DFT results

Crystal  Symmetry  Case  Method  Remark  Result
Pb3Co8Mn4Sb  Pm-3m  -  PBEsol+DMFT  -  largest screened d-shell local moment in the paramagnetic phase 3.687 μB; max. instantaneous d moment 3.808 μB
TiTa4NbC6  Pmm2  Mn substituting for Nb, 1 in 4  SevenNet-0 (machine-learned potential)  -  substitution energy E_sub 1.97 eV
MoP  P3m1  substitutional tungsten impurity at the molybdenum site, 1 in 18  HSE06  -  substitution energy E_sub 0.56 eV
Sc4Pd2CuGa  R-3m  -  HSE06  -  electronic density of states near the Fermi level (within about 0.4 eV) 0.473 states/eV per atom
In2GaP2As  I-4m2  Mg substituting for Ga, 1 in 5  PET-OMAD-S (machine-learned potential)  -  substitution energy E_sub -0.03 eV
ordered GeS0.375Se0.625  P1  neutral sulfur vacancy (site 1 of 2), 32-atom cell, from the pure elements  rVV10  -  energy of formation 2.39 eV
ordered Ga0.25Al0.75P0.5As0.5  P-4m2  substitutional indium impurity at the aluminum site (next to 4 As), 1 in 12  TPSS  doubtful: it includes the strain energy of another functional's geometry  substitution energy E_sub 0.78 eV
(010) UAs2 surface  Pnma  3.8 Å film  PBEsol  -  calculated Eg (direct) 0.498 eV
SrPtSb  P-6m2  (11-20) surface, 11.3 Å film  r2SCAN+SOC  doubtful: it includes the strain energy of another functional's geometry  specific surface energy 0.93 J m⁻²
MoNCl3  P-1  ultrathin sheet, 2 layers  HISS  -  electron affinity χ 5.89 eV
Ni3CaO4  Pm-3n  neutral nickel vacancy, 32-atom cell  HISS  -  M_tot per cell 2 μB; largest on-site spin moment 1.042 μB
(110) LiCl surface  P4_2/mnm  11.6 Å film  HSE06  -  electron affinity χ 1.76 eV